Calculated properties

Within r2SCAN, a-In12Ge38Te50 (at.%) (remark: a learned potential made the glass) is found to have a total dielectric constant (electronic + ionic) of 30.0.

Within r2SCAN, amorphous Si64Al25P11 oxide (remark: a learned potential made the glass) is found to have a total dielectric constant (electronic + ionic) of 4.21.

Within r2SCAN, amorphous Hf42La30Al28 oxynitride with 14% N (remark: a learned potential made the glass) is found to have a total dielectric constant (electronic + ionic) of 18.6.

a-Ge34Te66 (at.%) was studied in r2SCAN (remark: a learned potential made the glass), where its total dielectric constant (electronic + ionic) equals 27.8.

a-Ge5Se35S60 (at.%) was studied in r2SCAN (remark: a learned potential made the glass), where its total dielectric constant (electronic + ionic) equals 5.59.

Within r2SCAN, a-(Al2O3)0.504(WO3)0.496 (remark: a learned potential made the glass) is found to have a total dielectric constant (electronic + ionic) of 8.39.

a-(Nb2O5)0.281(La2O3)0.2(GeO2)0.341(TiO2)0.178 was studied in r2SCAN (remark: a learned potential made the glass), where its total dielectric constant (electronic + ionic) equals 17.9.

Within r2SCAN, amorphous Y38Al34Hf28 oxynitride with 44% N (remark: a learned potential made the glass) is found to have a total dielectric constant (electronic + ionic) of 18.1.

a-ZrO2–Sc2O3 (90.1 mol% ZrO2, 9.9 mol% Sc2O3) was studied in r2SCAN (remark: a learned potential made the glass), where its total dielectric constant (electronic + ionic) equals 22.7.

Within r2SCAN, amorphous In31Sn29Zn21Hf19 oxide (remark: a learned potential made the glass) is found to have a total dielectric constant (electronic + ionic) of 15.2.

Within r2SCAN, a-Si0.65Zr0.25Ca0.1O0.87N0.69 (remark: a learned potential made the glass) is found to have a total dielectric constant (electronic + ionic) of 12.0.

Within r2SCAN, a-(ZrO2)0.6(WO3)0.4 (remark: a learned potential made the glass) is found to have a total dielectric constant (electronic + ionic) of 17.4.

a-(TiO2)0.78(Nb2O5)0.22 was studied in r2SCAN (remark: a learned potential made the glass), where its total dielectric constant (electronic + ionic) equals 30.4.

Within r2SCAN, a-(SnO2)0.749(Ga2O3)0.17(GeO2)0.082 (remark: a learned potential made the glass) is found to have a total dielectric constant (electronic + ionic) of 13.5.

amorphous Si25As5Se70 was studied in r2SCAN (remark: a learned potential made the glass), where its total dielectric constant (electronic + ionic) equals 6.07.

a-Al2O3–Nb2O5 (76 mol% Al2O3, 24 mol% Nb2O5) was studied in r2SCAN (remark: a learned potential made the glass), where its total dielectric constant (electronic + ionic) equals 11.5.